Calculated properties

1. TeSeO4 (No. 46): r²SCANh magnetic moment 0.00 μ_B/atom
2. Cs3TmSb2 (No. 72): r2SCAN (remark: 4f moments left out) magnetic moment 0.00 μ_B/atom
3. GeW2O6 (No. 15): r2SCAN magnetic moment 0.00 μ_B/atom
4. BaCr2RuO6 (No. 12): r²SCAN+U (remark: the magnetic order is undecided) magnetic moment 0.40 μ_B/atom